First-principles data

With ωB97M-V/SMD//B3LYP-D4, we obtain for the aqueous cleavage of the Si-C bond of Si(OH)3-C≡CH (a cluster model of a low-k film, as made or after a plasma) by OH⁻ (associative pathway, 3 additional explicit waters, etchant concentration 1 mol/L) (remark: this method missed its lab check) a Gibbs energy of the reactant complex relative to the separated reactants (25 °C) of -21.1 kJ/mol, a Gibbs energy of the first transition state relative to the separated reactants (Si-O forms and H transfer, 25 °C) of 34.1 kJ/mol, a Gibbs energy of the intermediate relative to the separated reactants (adduct, 25 °C) of -4.1 kJ/mol, a Gibbs energy of the second transition state relative to the separated reactants (Si-C breaks and H transfer, 25 °C) of 14.7 kJ/mol and a Gibbs energy of the product complex relative to the separated reactants (25 °C) of -69.7 kJ/mol.

Calculations on water-induced Ge–Si bond scission in aqueous GeH3-SiH3 (a molecular model of SiGe) (microsolvated by 3 additional waters, in pure water, direct adduct-free channel) with ωB97M-V/C-PCM//B3LYP-D4 (remark: this method missed its lab check) yield a Gibbs energy of the reactant complex relative to the separated reactants (25 °C) of 31.7 kJ/mol, a Gibbs energy of the first transition state relative to the separated reactants (Ge-O forms and Ge-Si breaks, 25 °C) of 210.5 kJ/mol, a Gibbs energy of the intermediate relative to the separated reactants (with the bond broken and a new group on the center, 25 °C) of 195.1 kJ/mol and a Gibbs energy of the product complex relative to the separated reactants (25 °C) of 20.9 kJ/mol.

Calculations on the aqueous cleavage of the Ge-S bond of Ge(OH)3-SGeH3 (a cluster model of sulfur-passivated germanium) by H2O2 (keeping its O-O bond) (associative pathway, 3 additional explicit waters, etchant concentration 1 mol/L) with LC-ωPBE-D3(BJ)/SMD//B3LYP-D4 (remark: this method missed its lab check) yield a Gibbs energy of the reactant complex relative to the separated reactants (25 °C) of 20.3 kJ/mol, a Gibbs energy of the first transition state relative to the separated reactants (Ge-O forms and 2 H transfers, 25 °C) of 75.4 kJ/mol, a Gibbs energy of the first intermediate relative to the separated reactants (adduct, 25 °C) of 67.1 kJ/mol, a Gibbs energy of the second transition state relative to the separated reactants (H transfer, 25 °C) of 104.8 kJ/mol, a Gibbs energy of the second intermediate relative to the separated reactants (adduct, 25 °C) of 87.2 kJ/mol and a Gibbs energy of the third transition state relative to the separated reactants (Ge-S breaks, 25 °C) of 89.5 kJ/mol.

With r2SCAN-D4/SMD//B3LYP-D4, we obtain for the aqueous cleavage of the Ti-N bond of Ti(OOH)(OH)2-NHTi(OH)3 (a cluster model of titanium nitride in peroxide) by HF (3 additional explicit water molecules, 1 M etchant, pathway in which the metal first binds the incoming group) (remark: this method missed its lab check; includes the metal's uptake of water; the metal may hold too few waters; forms with a further bridge, which can be much lower, were left out) a Gibbs energy of the reactant complex relative to the separated reactants (25 °C) of 3.0 kJ/mol, a Gibbs energy of the first transition state relative to the separated reactants (Ti-F forms and H transfer, 25 °C) of 10.9 kJ/mol, a Gibbs energy of the intermediate relative to the separated reactants (with the bond whole and a new group other than water on the metal, 25 °C) of -42.5 kJ/mol, a Gibbs energy of the second transition state relative to the separated reactants (Ti-N breaks, 25 °C) of -9.4 kJ/mol and a Gibbs energy of the product complex relative to the separated reactants (25 °C) of -79.7 kJ/mol.

With LC-ωPBE-D3(BJ)/SMD//B3LYP-D4, we obtain for F⁻ attack on BF2–OSi(OH)3 with B–O bond rupture in water (molecular model of borosilicate glass) (associative pathway, 3 additional explicit waters, etchant concentration 1 mol/L) (remark: this method missed its lab check) a Gibbs energy of the reactant complex relative to the separated reactants (25 °C) of 20.5 kJ/mol, a Gibbs energy of the first intermediate relative to the separated reactants (adduct, 25 °C) of -46.5 kJ/mol, a Gibbs energy of the second transition state relative to the separated reactants (H transfer, 25 °C) of 24.6 kJ/mol, a Gibbs energy of the second intermediate relative to the separated reactants (adduct, 25 °C) of -1.5 kJ/mol, a Gibbs energy of the third transition state relative to the separated reactants (B-F forms and B-O breaks, 25 °C) of 62.1 kJ/mol and a Gibbs energy of the product complex relative to the separated reactants (25 °C) of -63.1 kJ/mol.

With ωB97M-V/C-PCM//B3LYP-D4, we obtain for the aqueous cleavage of the Si-O bond of Si(OH)2F-OSiH3 (a cluster model of SiO2) by HF2⁻ (3 further explicit waters, etchant at 1 mol/L, associative path) (remark: this method missed its lab check) a Gibbs energy of the reactant complex relative to the separated reactants (25 °C) of 6.2 kJ/mol, a Gibbs energy of the first transition state relative to the separated reactants (Si-F forms, 25 °C) of 32.6 kJ/mol, a Gibbs energy of the intermediate relative to the separated reactants (adduct, 25 °C) of 6.4 kJ/mol, a Gibbs energy of the second transition state relative to the separated reactants (Si-O breaks and H transfer, 25 °C) of 38.3 kJ/mol and a Gibbs energy of the product complex relative to the separated reactants (25 °C) of 10.1 kJ/mol.

With ωB97M-V/C-PCM//B3LYP-D4, we obtain for F⁻-assisted hydrolysis of the Si–O bond in Si(OH)F2-OSiH3 (SiO2 cluster model) in aqueous solution (associative pathway, 3 additional explicit waters, etchant concentration 1 mol/L) (remark: this method missed its lab check) a Gibbs energy of the reactant complex relative to the separated reactants (25 °C) of 9.6 kJ/mol, a Gibbs energy of the first transition state relative to the separated reactants (Si-O forms and H transfer, 25 °C) of 34.9 kJ/mol, a Gibbs energy of the intermediate relative to the separated reactants (adduct, 25 °C) of 2.3 kJ/mol, a Gibbs energy of the second transition state relative to the separated reactants (Si-O breaks and H transfer, 25 °C) of 30.6 kJ/mol and a Gibbs energy of the product complex relative to the separated reactants (25 °C) of 2.4 kJ/mol.

With ωB97M-V/SMD//B3LYP-D4, we obtain for the aqueous cleavage of the Si-N bond of Si(NHSiH3)3-NH2 (a cluster model of silicon nitride) by F⁻ (3 further explicit waters, etchant at 1 mol/L, associative path) (remark: this method missed its lab check) a Gibbs energy of the reactant complex relative to the separated reactants (25 °C) of 27.8 kJ/mol, a Gibbs energy of the first transition state relative to the separated reactants (Si-F forms, 25 °C) of 51.8 kJ/mol, a Gibbs energy of the first intermediate relative to the separated reactants (adduct, 25 °C) of 41.5 kJ/mol, a Gibbs energy of the second intermediate relative to the separated reactants (adduct, 25 °C) of 34.4 kJ/mol, a Gibbs energy of the third transition state relative to the separated reactants (Si-N breaks, 25 °C) of 59.9 kJ/mol and a Gibbs energy of the product complex relative to the separated reactants (25 °C) of -17.6 kJ/mol.

Calculations on the aqueous cleavage of the W-O bond of WO2(OH)-OWO2OH (a cluster model of WO3) by H2PO4⁻ (3 further explicit waters, etchant at 1 mol/L, a path on which the metal first binds the new group) with r2SCAN-D4/SMD//B3LYP-D4 (remark: this method missed its lab check; includes the metal's uptake of water; the metal may hold too few waters; forms with a further bridge, which can be much lower, were left out) yield a Gibbs energy of the reactant complex relative to the separated reactants (25 °C) of -52.2 kJ/mol, a Gibbs energy of the intermediate relative to the separated reactants (with the bond whole and a new group other than water on the metal, 25 °C) of -81.5 kJ/mol, a Gibbs energy of the second transition state relative to the separated reactants (W-O breaks, 25 °C) of -38.7 kJ/mol and a Gibbs energy of the product complex relative to the separated reactants (25 °C) of -45.7 kJ/mol.

Calculations on the wet-etch step in which aqueous OH⁻ breaks the Ga-N bond of the GaN cluster model Ga(OH)2(H2O)-NH2 (1 M etchant, +3 explicit H2O, hydrolytic cleavage) with PBE0-D3(BJ)/SMD//B3LYP-D4 (remark: this method missed its lab check; includes the metal's uptake of water; the metal may hold too few waters) yield a Gibbs energy of the reactant complex relative to the separated reactants (25 °C) of 3.4 kJ/mol, a Gibbs energy of the transition state relative to the separated reactants (Ga-N breaks, 25 °C) of 5.8 kJ/mol and a Gibbs energy of the product complex relative to the separated reactants (25 °C) of -8.1 kJ/mol.

Calculations on the aqueous cleavage of the Si-O bond of Si(CH3)(OH)2-OSi(OH)3 (a cluster model of a low-k organosilicate) by HF2⁻ (3 further explicit waters, etchant at 1 mol/L, associative path) with ωB97M-V/SMD//B3LYP-D4 (remark: this method missed its lab check) yield a Gibbs energy of the reactant complex relative to the separated reactants (25 °C) of 3.5 kJ/mol, a Gibbs energy of the first transition state relative to the separated reactants (Si-F forms and H transfer, 25 °C) of 44.9 kJ/mol, a Gibbs energy of the first intermediate relative to the separated reactants (adduct, 25 °C) of 44.2 kJ/mol, a Gibbs energy of the second intermediate relative to the separated reactants (adduct, 25 °C) of 40.6 kJ/mol, a Gibbs energy of the third transition state relative to the separated reactants (Si-O breaks, 25 °C) of 43.4 kJ/mol and a Gibbs energy of the product complex relative to the separated reactants (25 °C) of 2.2 kJ/mol.

Calculations on the aqueous cleavage of the Si-O bond of Si(OH)2F-OSiH3 (a cluster model of SiO2) by water (helped by H3PO4) (3 further explicit waters, etchant at 1 mol/L, associative path) with DLPNO-CCSD(T)/CBS//B3LYP-D4 plus ωB97M-V/SMD solvation (remark: this method missed its lab check) yield a Gibbs energy of the reactant complex relative to the separated reactants (25 °C) of 38.4 kJ/mol, a Gibbs energy of the first transition state relative to the separated reactants (Si-O forms, 25 °C) of 60.5 kJ/mol, a Gibbs energy of the first intermediate relative to the separated reactants (adduct, 25 °C) of 55.8 kJ/mol, a Gibbs energy of the second transition state relative to the separated reactants (H transfer, 25 °C) of 64.9 kJ/mol, a Gibbs energy of the second intermediate relative to the separated reactants (adduct, 25 °C) of 61.3 kJ/mol and a Gibbs energy of the third transition state relative to the separated reactants (H transfer, 25 °C) of 69.6 kJ/mol.